Compound; Space group; Theory; Transverse wave speed c_T in a polycrystalline solid [km/s]; Θ_D (elastic) [K]
LiCdInSe3; Cm; DFT-PBEsol; 1.659; 185.9
trigonal Al3 As2 B3 P4; P3m1, trigonal; DFT-HSE06; 4.724; 610.3
orthorhombic Cd2 O4 Sn1; Fddd, orthorhombic; SG4; 1.783; 246.4
ZrPtNi3Pd; Cc; PET-OMat-S (machine-learned potential); 2.713; 375.8